Simulation summary

We ran PBEsol on bismuth grain boundary diffusion in fcc copper at the Σ9 (221)[1-10] symmetric tilt GB (remark: the same calculation in r2SCAN missed its lab check) and found that its E_seg relative to the most stable bulk Cu site (negative = bound) is -1.16 eV.